First-principles data

Pbca-ZrO2 (antipolar orthorhombic polymorph) (in-plane cell vectors of the polar phase's (001) plane scaled by +1% biaxial strain, own orientation of lowest energy) was studied in r²SCAN+rVV10, where its Bader charge of Zr (average) equals 2.69 e and its Bader charge of O (average) equals -1.34 e.